r2SCAN run on HfCo4Au (space group F-43m) finished: interband ε2 (0.5 eV) = 84, interband ε2 (0.75 eV) = 72, interband ε2 (1 eV) = 56, interband ε2 (1.25 eV) = 32, interband ε2 (1.5 eV) = 31, interband ε2 (2 eV) = 18